Simulation summary

GGA-PBEsol run on ZnNbTi2 in I4/mmm, #139 finished: elastic Debye temperature = 363.7 K
GGA-PBEsol run on ordered InP0.2As0.8 in Imm2, #44 finished: elastic Debye temperature = 247.1 K
GGA-PBEsol run on PdYGe2 in R-3m, #166 finished: elastic Debye temperature = 278.0 K
PET-OMat-S (machine-learned potential) run on ordered In0.2Ga0.2Al0.6N in Imm2, #44 finished: elastic Debye temperature = 666.6 K
MACE-MPA-0 (machine-learned potential) run on AlGa2B2Sb5 in Cm, #8 finished: elastic Debye temperature = 251.9 K
GGA-PBEsol run on Ta2SrS6 in P-31m, #162 finished: elastic Debye temperature = 190.8 K
GGA-PBEsol run on NiCuP in F-43m, #216 finished: elastic Debye temperature = 432.7 K
GGA-PBEsol run on HfLiCsF6 in P312, #149 finished: elastic Debye temperature = 193.8 K
HSE run on InPd2La in R-3m, #166 finished: elastic Debye temperature = 224.4 K
SevenNet-l3i5 (machine-learned potential) run on Al4GeO8 in C2/m, #12 finished: elastic Debye temperature = 751.1 K
LDA run on PbHgAg2STe3 in Cm, #8 finished: elastic Debye temperature = 140.8 K
GGA-PBEsol run on AgSr2 in Pnnm, #58 finished: elastic Debye temperature = 134.8 K